First-principles data

At the r2SCAN+rVV10 on r2SCAN geometries level, cleavage along a (111) plane doped with As at Al sites in cubic Al (Fm$\bar{3}$m) (1 As per 4 primitive in-plane unit cells (planar density 3.63 × 10¹⁴ cm⁻²), electrically neutral cell, fracture plane between layers initially 2.30 Å apart) (remark: not checked against measurements) shows a change in unrelaxed cleavage energy per As atom with respect to the pristine crystal of -0.55 eV, an ideal cleavage strength (rigid separation, estimated at the opening where the r2SCAN stress peaks) of 11.2 GPa and an estimated change in peak cohesive stress (σ$_{max}$ − σ$_{max}$,pure)/σ$_{max}$,pure at the r2SCAN peak-traction opening of -19.7 %.

According to r2SCAN+rVV10, SiMe3(NMe2) adsorbed on bare β-Si3N4(0001) (coverage 0.67 per nm², intact) (remark: the surface is metastable, as it has a lower form; at best metastable, as a reacted form is lower in r2SCAN+rVV10) has an energy cost of deforming the surface to its adsorbed geometry of 0.63 eV, a ΔE$_{def}$ of the adsorbate of 0.69 eV, an interaction energy of adsorbate and substrate frozen in their adsorbed geometries of -3.76 eV and a nonlocal dispersion contribution to the adsorption energy of -0.55 eV.

According to DFT-PBEsol, the band of the symmetric As-H stretch of AsH2 bonded to Ge (one mode per cell) at the reacting site after the step AsH3(g) → AsH2* + H* (at the two atoms of one dimer (bare Ge and bare Ge)) on (2×1) Si(001) with H termination everywhere else (2.4 nm² surface cell) (remark: the product may have lower forms) has a harmonic frequency ω of 2080 cm^-1.

According to r2SCAN on r2SCAN+rVV10 geometries, a vacuum-separated HfO$_{2}$ (001) slab containing 12 cation planes and constructed from the non-centrosymmetric orthorhombic structure (space group Pca2_1) (polar axis ∥ c, H$_{2}$O adsorbed on both sides (2 per side per 26 Å² cell), the positive side losing 1 H⁺ per cell to the negative side) (remark: not checked against measurements; sensitive to the arrangement of H) has a vacuum level difference between the polar faces (positive minus negative) of 1.29 eV.